## spinel Zr3N4
GGA-PBEsol results
theoretical band gap: 0.5 eV
measured: Zr3N4 (cubic Th3P4 type, I-43d): band gap = 1.6 eV (direct; spectroscopy combined with theory, soft X-ray spectroscopy)

## ordered W0.25Mo0.75O3 [Pm, No. 6], uniaxial strain ε = +1.2% along [100]
HSE06@PBE results
theoretical band gap: 3.2 eV

## KGdIr2S6 [P4/mmm], at 4 GPa
HSEsol results
theoretical band gap: 0.0 eV

## HfSnS4 [P3m1]
GW (G₀W₀@PBE) results
theoretical band gap: 2.0 eV